When a two-dimensional structure of MgI₂ (R-3m, no. 166) (3 layers) is calculated with rVV10, the cleavage energy is 0.27 J/m². We ran optPBE-vdW on a sheet of InSbGeTe4 (R3m) (2 layers) and found that its cleavage energy is 0.34 J/m². We ran MACE-MPA-0+D3(BJ) (machine-learned potential) on a two-dimensional structure of Sn₃ZrS₇Se (Pm, no. 6) (1 layer) and found that its cleavage energy is 0.39 J/m². We ran HSE06+D3 on a two-dimensional structure of Ga₆Te₅Se (Cm, no. 8) (2 layers) and found that its cleavage energy is 0.19 J/m². We ran MACE-MPA-0+D3(BJ) (machine-learned potential) on a two-dimensional structure of CdCa₂I₆ (P-31m, no. 162) (1 layer) and found that its cleavage energy is 0.18 J/m². When a two-dimensional structure of TeAsCl (P6₃mc, no. 186) (2 layers) is calculated with r2SCAN+D3(BJ), the cleavage energy is 0.54 J/m². When a two-dimensional structure of PtHf₃Se₈ (C2/m, no. 12) (1 layer) is calculated with rVV10, the cleavage energy is 0.39 J/m². We ran DFT-LDA on a sheet of MgSnAt4 (C2/m) (1 layer) and found that its cleavage energy is 0.13 J/m².